Simulation summary

1. inverse spinel magnesium ferrite [P4122, No. 91]: r2SCAN+U formation energy -2.11 eV per atom; vs measured: MgFe2O4 (Fd-3m): formation enthalpy -349.9 kcal/mol (298 K)
2. BiCaTlF6 [P-31c, No. 163]: DFT (r2SCAN) formation energy -2.89 eV per atom
3. TiKBr3 [P1, No. 1]: r2SCAN+U+rVV10 formation energy -1.67 eV per atom
4. PdNiYLa [Amm2, No. 38]: DFT (r2SCAN) formation energy -0.57 eV per atom
5. CrNa3H7 [Cm, No. 8]: DFT (r2SCAN) formation energy -0.20 eV per atom
6. Nb2RhAl3 [P63/mmc]: DFT (r2SCAN) formation energy -0.68 eV per atom
7. La3YAg2 [Pmc21]: DFT (r2SCAN) formation energy -0.18 eV per atom
8. Sc8AsP3Te4 [R-3m, No. 166]: DFT (r2SCAN) formation energy -1.56 eV per atom